{"formula": "iron monosilicide", "sg": "F-43m, no. 216", "xc": "CHGNet 0.3.0 (machine-learned potential)", "energy per atom referenced to the P213 structure [meV/atom]": 1139}